Calculated properties

crystal & system & theory & remark & net Al GPC at 300 °C [atoms/nm²] & net Cu GPC at 300 °C [atoms/nm²] \\
\hline
thermal ALD of CuAl2 on Al/Cu-terminated θ-CuAl2(101) from [CuCl]3, then Al(CH3)2Cl, then H2 & doses: 10 Pa for 2 s then 100 Pa for 10 s then 100 Pa for 10 s, with 5 s purges & a mean-field microkinetic model on r²SCAN+rVV10//rev-vdW-DF2 (worse than guessing on published processes) & this model missed its lab check; growth may be false or begin too cold, as the functionals may put it too far downhill; growth from the precursor alone may be false; saturation is unsure, as dense layers rebuild the surface; self-limited growth, off the film's composition, with solid C favoured; the amount may depend on the film's assumed reach & 9.8 & 22 \\